Calculated properties

crystal & case & functional & ground-state q$_{Bader}$(Se) [e] & Δq$_{Bader}$(Se) relative to the pristine bulk [e] \\
\hline
ZnSe (zinc selenide) & Cl-on-Se substitution next to a Li-on-Zn substitution (Cl$_{\mathrm{Se}}$–Li$_{\mathrm{Zn}}$), charge 0, atom: Se with 3 Zn at 2.41 to 2.42 Å and 1 Li at 2.48 Å, 2.5 Å from the defect & DFT-r2SCAN & -0.90 & -0.10 \\